DFT results

Within RPBE-D3//r²SCAN+rVV10, AlMe3 adsorbed on hydroxylated α-Al2O3(1-102), with 4.1 terminal OH and 4.1 bridging OH per nm² (coverage 0.82 per nm², reacted: split into AlC2H6 (on Al and O) and CH3 (on Al), 1 Al-C bond opened) (remark: not checked against measurements; counts from the monomer, though the vapour can be largely dimers; other products may be lower) is found to have an energy change on reactive adsorption of the gas-phase molecule (negative if exothermic) of -1.94 eV. Within HSE06 (relaxed in HSE06), nitrogen substituting for oxygen in amorphous indium zinc oxide with In:Zn = 1:3 (where the host O atom was bonded to Zn at 1.93, 1.96 and 2.19 Å and to In at 2.17 Å) (remark: a learned potential made the glass; not checked against measurements, and a related check on crystals missed; one site in one model) is found to have an O vacancy filling energy relative to ½N₂ (q = 0 empty, q = -1 filled, EF at the CBM, negative if exothermic) of 0.16 eV and an O vacancy filling energy relative to ½N₂ (q = +2 empty, q = -1 filled, EF at the CBM, negative if exothermic) of 0.84 eV. The reaction HfCp2Me2 → Hf(C5H5)2Me* + Me* (HfCp2Me2 = bis(cyclopentadienyl)dimethylhafnium) on hydroxylated m-ZrO₂(-111) slab carrying 4.5 bridging OH per nm² (surface cell area 1.33 nm², p = 10 Pa) was studied in transition-state theory on HSE06-D3(BJ)//r²SCAN+rVV10 (remark: r2SCAN+rVV10 missed its lab check on sticking probabilities; a lower path may exist; includes a rearrangement of the surface; with estimated vibrations), where its lg(k/s⁻¹) for the reaction starting from the adsorbed state, 250 °C equals 6.5. Within DFT (PBEsol), a perovskite (BaTiO₃)_8 cell with 1 Ba missing and Ta occupying 2 of the Ti positions (most stable ordering identified (Cm), optimized at zero stress) (remark: not checked against measurements) is found to have a lowest non-acoustic phonon frequency at the gamma point (39-atom cell, LO-TO splitting omitted) of 76 cm⁻¹ and a highest optic-mode wavenumber at the Brillouin-zone centre (cell of 39 atoms, LO–TO splitting omitted) of 826 cm⁻¹. Within rev-vdW-DF2, the splitting of adsorbed SiCl₂CH₃ into adsorbed SiClCH₃ and one chlorine adatom on the silicon-terminated (10-11) plane of hexagonal MoSi₂ (remark: not checked against measurements) is found to have a reaction energy E_rxn, non-interacting separate adsorbates of -0.72 eV. Within ωB97M-V without VV10//ωB97X-D3(BJ), gaseous NbFCl2 (name: dichlorofluoroniobium) (remark: not checked against measurements) is found to have an α_iso (static, electronic) of 10.5 Å³. Within hybrid DFT (HSE06), NbBe₃ (R-3m, rhombohedral) (r²SCAN geometry) is found to have an average carrier speed at the Fermi level of 5.17 ×10⁵ m/s. Within HSE06-D3(BJ)//r²SCAN+rVV10, the reaction Si(nPr)(OMe)3 → Si(nPr)(OMe)2* + OMe* (Si(nPr)(OMe)3 = trimethoxy(propyl)silane) on a-TiO₂ slab with 4.1 surface OH per nm² (simulation cell cross-section 1.46 nm²) (remark: not checked against measurements; one patch of a glass that a learned potential made) is found to have a reaction energy from the separated reactants to the adsorbed products of -1.63 eV. Within CCSD(T)//ωB97X-D3(BJ), the gas-phase dissociative ionization e⁻ + AlCl(OiPr) → Al(OiPr)⁺ + Cl + 2 e⁻ (remark: not checked against measurements) is found to have a thermodynamic threshold (T = 0 K) of 11.51 eV. Within transition-state theory on RPBE with PBEsol's prefactor, a single Mo adatom on one layer of pseudomorphic Ru on Rh(111) (remark: not checked against measurements; the added element's arrangement is assumed) is found to have a surface-diffusion hop rate per path, lowest-barrier direction, 25 °C of 55000 s⁻¹, a surface-diffusion hop rate per path, lowest-barrier direction, 100 °C of 1.9e+06 s⁻¹, a surface-diffusion hop rate per path, lowest-barrier direction, 250 °C of 1.1e+08 s⁻¹ and a surface-diffusion hop rate per path, lowest-barrier direction, 400 °C of 1e+09 s⁻¹. Within LAK ΔSCF on r²SCAN geometries, a Ga atom (neighbours O at 1.88, 1.91, 1.92 and 1.99 Å; H at 1.72 Å; nearest metal In at 3.05 Å; 1.72 Å from the defect) at an O vacancy holding two H (charge 0; as two H on metals; the missing O was bonded to 2 In, 1 Ga and 1 Zn; nearest metals Ga at 2.0 Å, In at 2.4 Å, Zn at 2.4 Å, In at 2.5 Å and In at 3.2 Å) in amorphous multicomponent oxide with In, Ga and Zn cations in a mole ratio of 4:1:1 (remark: not checked against measurements; a learned potential made the glass) is found to have a XPS chemical shift ΔEb of the Ga 2p level relative to its mean in the defect-free film of -0.17 eV. An O atom (bonded to 2 In and 1 Ga; 3.08 Å from the defect) at interstitial H (charge -1; as H on metal; nearest metals Zn at 1.7 Å, Ga at 1.7 Å, Ga at 3.1 Å, In at 3.4 Å and In at 3.4 Å) in amorphous InGaZnO₄ (a-InGaZnO₄) was studied in DFT (r2SCAN) (remark: such values missed their lab check; a learned potential made the glass; usually not the lowest form at this charge; includes a lasting rearrangement of the glass), where its ¹⁷O quadrupolar coupling constant C_Q equals 5.82 MHz and its quadrupolar asymmetry parameter ηQ equals 0.31. HfO₂ (polar orthorhombic, No. 29) doped with Lu and Nb on 6.25% and 6.25% of the cation sites respectively (no applied stress, Hf₂₈Lu₂Nb₂O₆₄ quasirandom supercell (one configuration), homogeneous reversal via polar-spacer layer interchange) was studied in DFT (PBEsol) (remark: not checked against measurements; another path to the same state is lower), where its transition-state energy for polarization switching, relative to the initial polar state equals 81.6 meV per formula unit. the N-terminated rock-salt TiN(111) / fcc Rh(111) junction (listed from the bottom up, matched at 7:9 surface cells, strained by up to 0.9%, each crystal's close-packed rows turned from the last one's by 19°) was studied in DFT (r2SCAN) (remark: this method missed its lab check; an idealized interface; it has moments that may be an artifact), where its work of adhesion per unit area for rhodium atop TiN equals 2.03 J m⁻². An O atom (bonded to 3 In and 1 Zn; to 3 In without the defect; 3.20 Å from the defect) at interstitial H (charge -1; as a hydroxyl; nearest metals Zn at 2.4 Å, Zn at 2.5 Å, In at 2.5 Å, Zn at 2.5 Å and In at 2.9 Å) in amorphous multicomponent oxide with In, Ga and Zn cations in a mole ratio of 5:1:6 was studied in DFT (r2SCAN) (remark: such values missed their lab check; a learned potential made the glass; metals trap two of the electrons, and in HSE06 such forms are almost never as stable as charge +1; includes a lasting rearrangement of the glass; the sign means little, as η is near 1), where its ¹⁷O quadrupolar coupling constant C_Q equals 2.90 MHz and its quadrupolar asymmetry parameter ηQ equals 0.92. The O atom (of those within 4 Å) whose 1s level changes most at an O vacancy (charge +2) in amorphous In-Ga-Zn oxide (In:Ga:Zn = 3:1:1) was studied in r²SCAN with a full core hole (remark: such values missed their lab check; a learned potential made the glass; some sites aren't minima in HSE06; some sites include a lasting rearrangement of the glass), where its O K-edge absorption centroid shift relative to the same atom without the defect, averaged over 16 sites equals -0.04 eV, its shift in the centre of gravity of the O K-edge absorption with respect to the same atom in the absence of the defect, minimum across 16 sites equals -0.30 eV, its defect-induced shift of the O K-edge XAS centroid for the same atom (highest of 16 sites) equals 0.21 eV, its site-to-site variation in the centroid shift of the oxygen K-edge absorption spectrum (1σ, 16 sites) equals 0.16 eV, its site-averaged oxygen K-edge X-ray absorption centroid shift (3 sites bonded to 2 indium and 1 gallium atoms, each referenced to the same atom without the defect) equals -0.05 eV and its shift of the centroid of the O K-edge absorption (relative to the same atom without the defect, mean over the 3 sites where it's bonded to 3 In) equals -0.17 eV. Within r²SCAN ΔSCF on r²SCAN+rVV10 geometries, a C atom (in C10H24MoN3; bonded to 3 H and C; one of 6 alike) of the adsorbed product of the step O-H* + Mo(NtBu)2(NMe2)2 → O-Mo(NtBu)2(NMe2)* + HNMe2 on silanol-terminated SiO₂ (α-cristobalite, (101) face) with 4.9 single ≡Si–OH sites per nm² (coverage 0.61 × 10¹⁴ cm⁻²) (remark: its lab check passed, but had no case like this; the product may have lower forms) is found to have a binding energy Eb of the carbon 1s level with respect to the vacuum level of the surface without adsorbates (calibrated to one measured line) of 289.95 eV. Within rev-vdW-DF2, Mo in place of one Si atom 2.6 Å below the Si-terminated MnP-type RhSi(011) surface (axes b < a < c) (remark: this method missed its lab check on pure metals; reference state: a whole plane shifted sideways, so it may depend on the slab's size) is found to have an energy of segregation from the corresponding site 4.2 Å deep to this site (negative if favorable) of -0.49 eV. Within transition-state theory with Eckart tunneling on PBE0-D3(BJ)//ωB97X-D3(BJ), Zn(CH₃)₂ + SiH₄ → Zn(SiH₃)(CH₃) + CH₄ (silylation, gas phase) (remark: not checked against measurements) is found to have a log10 k at 100 °C (high-pressure limit, k in cm³ molecule⁻¹ s⁻¹) of -33.6, a log10 k at 200 °C (high-pressure limit, k in cm³ molecule⁻¹ s⁻¹) of -29.1, a log10 k at 300 °C (high-pressure limit, k in cm³ molecule⁻¹ s⁻¹) of -26.1 and a log10 k at 400 °C (high-pressure limit, k in cm³ molecule⁻¹ s⁻¹) of -23.9. Within rev-vdW-DF2, an adlayer of NH on Al-terminated θ-CuAl2(001) (1.46 nm² cell) (remark: the surface itself rearranges) is found to have a Φ at 10.9 adsorbates per nm² of 2.45 eV, an average Bader charge per adsorbate at a coverage of 10.9 nm⁻² of -1.61 e, a Φ at 11.6 adsorbates per nm² of 2.52 eV, an average Bader charge per adsorbate at a coverage of 11.6 nm⁻² of -1.60 e, a Φ at 13.0 adsorbates per nm² of 2.74 eV and an average Bader charge per adsorbate at a coverage of 13.0 nm⁻² of -1.58 e. Within a collision-limit estimate on r²SCAN-D4//PBE0-D3(BJ) with Lindemann falloff, the gas-phase reaction CH3C(CH2)NC(CH3)NC(CH3)CH3 → CH3C(CH2)NCNC(CH3)CH3 + CH3 (remark: not checked against measurements) is found to have a log10 of an upper bound on the rate constant in s⁻¹ at 300 °C, in 100 Pa of N₂ of -7.1. NaCl-type MgO with 8 Ca substituted for Mg per 16 formula units (single stress-free SQS cell, P1, axes apc ≤ bpc ≤ cpc) was studied in DFT-LDA (remark: the same calculation in PBEsol on the r2SCAN+rVV10 structure missed its lab check), where its optical relative permittivity parallel to a equals 3.62, its ion-clamped dielectric constant along b equals 3.63 and its cc component of the high-frequency dielectric tensor ε∞ equals 3.63. Within DFT (r2SCAN), a Zn atom (neighbours O at 1.94, 1.99 and 2.05 Å; H at 1.59 Å; nearest metal Zn at 3.02 Å; 1.59 Å from the defect) at interstitial H (charge -1; as H on metal; nearest metals Zn at 1.6 Å, Zn at 1.7 Å, Ga at 2.8 Å, Zn at 3.3 Å and Ga at 3.3 Å) in amorphous multicomponent oxide with In, Ga and Zn cations in a mole ratio of 2:1:2 (remark: such values missed their lab check; a learned potential made the glass; usually not the lowest form at this charge) is found to have a C_Q (e²qQ/h) of ⁶⁷Zn of 18.9 MHz and a quadrupolar asymmetry parameter ηQ of 0.63. Within transition-state theory on rev-vdW-DF2//r²SCAN+rVV10, the reaction SiH2(g) + Cl* → SiH2Cl* (insertion in a surface bond) at a surface Si atom on Cl-covered Si(110) (1.25 nm² cell) (remark: not checked against measurements; includes the strain of a crowded layer) is found to have a log10[k(400 °C)/s⁻¹], starting from the adsorbed state of 8.3, a log10[k(600 °C)/s⁻¹], starting from the adsorbed state of 9.0, a log10[k(800 °C)/s⁻¹], starting from the adsorbed state of 9.4 and a log10[k(1000 °C)/s⁻¹], starting from the adsorbed state of 9.7.